DFT results

At the HSE06 level, Sc₂Au₄Cd₃ in P3̄m1 shows a density of states within about 0.2 eV of the Fermi energy of 0.433 states/eV per atom.

At the TM level, ReO₃ in P6/mmm shows a density of states within about 0.2 eV of the Fermi energy of 0.207 states/eV per atom and an average Fermi velocity of 7.118 10⁵ m/s.

According to r²SCAN, MnB2 in P6/mmm (on the lattice of NbB2) has a density of states within about 0.2 eV of the Fermi energy of 0.465 states/eV per atom, an average Fermi velocity of 4.224 10⁵ m/s, a spin polarization around the Fermi energy of 47.18 %, a Hill shear modulus of 69.71 GPa, a VRH Young's modulus of 152.8 GPa and a second-order elastic constant C11 of 297.4 GPa.

At the SOGGA level, Ca6AlSnO2 in Fm-3m (+3% biaxial strain in the (001) plane) shows a density of states within about 0.2 eV of the Fermi energy of 0.435 states/eV per atom, a strain energy per atom of 7.421 meV/atom and an average in-plane normal stress (+ tensile, − compressive) of 1.951 GPa.